| crystal | system | method | remark | Gibbs free energy increase at 25 °C between the two points that define the ωB97M-V barrier [kJ/mol] |
|---|---|---|---|---|
| the aqueous cleavage of the B-O bond of BF2-OSi(OH)3 (a cluster model of borosilicate glass) by HO2⁻ (keeping its O-O bond) | 3 further explicit waters, etchant at 1 mol/L, associative path | B3LYP-D4/C-PCM | this method missed its lab check; rough, as its top isn't a saddle | 108.6 |
| aqueous Si-N bond scission in Si(NH2)2(OH)-NH2 (a cluster representing silicon nitride) by H3PO4 in the presence of H3O⁺ | 3 further explicit waters, etchant at 1 mol/L, its parts already together, associative path | B3LYP-D4/C-PCM | this method missed its lab check; ωB97M-V's Si-N barriers are far below those from measured etch rates | 38.7 |
| the aqueous cleavage of the Si-O bond of SiF3-OSn(OH)3 (a cluster model of a silicate of Sn) by H3PO4 | 3 further explicit waters, etchant at 1 mol/L, associative path | B3LYP-D4/C-PCM | this method missed its lab check; the metal has fewer neighbors than in many solids, so may react far more easily than its film; the metal may hold too few waters; forms with a further bridge, which can be much lower, were left out | 39.8 |
| the aqueous cleavage of the W-O bond of WO2(OH)-OWO2OH (a cluster model of WO3) by HF | 3 further explicit waters, etchant at 1 mol/L, a path on which the metal first binds the new group | B3LYP-D4/C-PCM | this method missed its lab check; the metal has fewer neighbors than in many solids, so may react far more easily than its film; the metal may hold too few waters; ωB97M-V's barriers on metals are below measured ones; forms with a further bridge, which can be much lower, were left out | 40.5 |
| aqueous cleavage of the Si-N bond of Si(OSi(OH)3)(OH)2-NHSiH3 (a cluster model of nitride with silica on it) by HF2⁻ with NH4⁺ | 3 further explicit waters, etchant at 1 mol/L, its parts already together, associative path | B3LYP-D4/C-PCM | this method missed its lab check; ωB97M-V's Si-N barriers are far below those from measured etch rates | 31.6 |
| aqueous cleavage of the Si-B bond of SiH2(OH)-BH3⁻ (a cluster model of boron-doped silicon) by HF with H3O⁺ | 3 further explicit waters, etchant at 1 mol/L, its parts already together, direct path with no adduct | B3LYP-D4/C-PCM | this method missed its lab check | 51.4 |
| Si-O bond rupture in the Si(CH2OH)(OH)2-OSiH3 model cluster by H3PO4-assisted water attack in aqueous solution, representing a low-k film or a silane monolayer | 3 further explicit waters, etchant at 1 mol/L, associative path | B3LYP-D4/C-PCM | this method missed its lab check | 75.4 |
| F⁻ attack on a Sc(OH)2(H2O)-OSc(OH)2(H2O) cluster representing Sc2O3 with Sc–O bond rupture in aqueous medium | 3 further explicit waters, etchant at 1 mol/L, a path on which the metal first binds the new group | B3LYP-D4/C-PCM | this method missed its lab check; the metal has fewer neighbors than in many solids, so may react far more easily than its film; the metal may hold too few waters; ωB97M-V's barriers on metals are below measured ones; forms with a further bridge, which can be much lower, were left out | 35.6 |
| breaking of the Si-O bond in a cluster model of SiO2, SiF3-OSi(OH)3, on reaction with OH⁻ in the aqueous phase | no further explicit waters, etchant at 1 mol/L, associative path | B3LYP-D4/C-PCM | this method missed its lab check; with so few waters the barrier may be far off | 86.3 |
| aqueous-phase HF attack that cleaves the Ti–O bond of the Ti-silicate model cluster Ti(OSiH3)2(OH)-OSiH3 | 3 further explicit waters, etchant at 1 mol/L, a path on which the metal first binds the new group | B3LYP-D4/C-PCM | this method missed its lab check; the metal has fewer neighbors than in many solids, so may react far more easily than its film; the metal may hold too few waters; ωB97M-V's barriers on metals are below measured ones; forms with a further bridge, which can be much lower, were left out | 37.7 |
| Si nitride Si-N scission by HF (Si(NH2)3-NH2 cluster, aqueous phase) | no further explicit waters, etchant at 1 mol/L, associative path | B3LYP-D4/C-PCM | this method missed its lab check; ωB97M-V's Si-N barriers are far below those from measured etch rates | 43.5 |
| the aqueous cleavage of the Si-O bond of Si(OSiH3)3-OSiH3 (a cluster model of SiO2) by H2PO4⁻ | 3 further explicit waters, etchant at 1 mol/L, associative path | B3LYP-D4/C-PCM | this method missed its lab check | 68.4 |
| H3PO4-induced splitting of Si(OH)2F-OSiH3 (SiO2 model cluster) at its Si–O bond under aqueous conditions | 1 further explicit water, etchant at 1 mol/L, associative path | B3LYP-D4/C-PCM | this method missed its lab check | 56.4 |
| the aqueous cleavage of the Si-N bond of Si(NHSiH3)F2-NHSiH3 (a cluster model of silicon nitride) by two HF | 3 further explicit waters, etchant at 1 mol/L, its parts already together, associative path | B3LYP-D4/C-PCM | this method missed its lab check; ωB97M-V's Si-N barriers are far below those from measured etch rates | 47.8 |
| the aqueous cleavage of the Ge-O bond of Ge(GeH3)3-OGeH3 (a cluster model of germanium's native oxide) by F⁻ | 3 further explicit waters, etchant at 1 mol/L, associative path | B3LYP-D4/C-PCM | this method missed its lab check; rough, as its top isn't a saddle | 91.0 |
| reaction of H3O⁺(aq) with the CdTe model cluster Cd(OH)(H2O)2-TeH that hydrolyzes the Cd–Te bond | 3 further explicit waters, etchant at 1 mol/L, hydrolysis | B3LYP-D4/C-PCM | this method missed its lab check; the metal has fewer neighbors than in many solids, so may react far more easily than its film; the metal may hold too few waters; ωB97M-V's barriers on metals are below measured ones | 69.0 |
| splitting of Si(CH3)(OH)2–OSiH3 (a cluster mimicking low-k organosilica) at the Si–O bond by HF2⁻ under aqueous conditions | 4 further explicit waters, etchant at 1 mol/L, associative path | B3LYP-D4/C-PCM | this method missed its lab check | 64.3 |
| the aqueous cleavage of the Ge-Si bond of Ge(SiH3)(OH)2-SiH3 (a cluster model of SiGe) by HF | 1 further explicit water, etchant at 1 mol/L, direct path with no adduct | B3LYP-D4/C-PCM | this method missed its lab check; ωB97M-V's barriers for Ge and SiGe are far above those from measured etch rates | 191.0 |
| the aqueous oxidation of the Si-Si bond of SiH(OH)2-SiH3 (a cluster model of silicon) by H2O2 with HF | 3 further explicit waters, etchant at 1 mol/L, its parts already together, multistep oxidation | B3LYP-D4/C-PCM | this method missed its lab check | 74.9 |
| rupture of the Si–N linkage upon HF2⁻ attack on SiF3–N(SiH3)2 (a molecular model of silicon nitride) in aqueous media | 2 further explicit waters, etchant at 1 mol/L, associative path | B3LYP-D4/C-PCM | this method missed its lab check; ωB97M-V's Si-N barriers are far below those from measured etch rates | 49.1 |
| the aqueous cleavage of the Si-Si bond of Si(SiH3)(OH)2-SiH3 (a cluster model of silicon) by water | 2 further explicit waters, in pure water, direct path with no adduct | B3LYP-D4/C-PCM | this method missed its lab check; a lower path may exist | 109.0 |
| the aqueous cleavage of the Ge-Ge bond of GeH-Ge at a corner of a ten-atom cage cut from germanium and capped with H, as on a (111) face (a cluster model of germanium) by OH⁻ | 3 further explicit waters, etchant at 1 mol/L, direct path with no adduct | B3LYP-D4/C-PCM | this method missed its lab check; ωB97M-V's barriers for Ge and SiGe are far above those from measured etch rates | 128.3 |
| Ge-Ge bond oxidation of Ge(GeH3)3-GeH3 (germanium cluster model) by peracetic acid with HF in aqueous solution | 3 further explicit waters, etchant at 1 mol/L, its parts already together, one-step oxidation | B3LYP-D4/C-PCM | this method missed its lab check; B3LYP-D4 and ωB97M-V disagree, so the saddle may be misplaced; ωB97M-V's barriers for Ge and SiGe are far above those from measured etch rates | 115.3 |
| reaction of H3O⁺(aq) with the AlP model cluster Al(OH)2(H2O)-PH2 that hydrolyzes the Al–P bond | 3 further explicit waters, etchant at 1 mol/L, hydrolysis | B3LYP-D4/C-PCM | this method missed its lab check; the metal has fewer neighbors than in many solids, so may react far more easily than its film; the metal may hold too few waters; ωB97M-V's barriers on metals are below measured ones | 30.1 |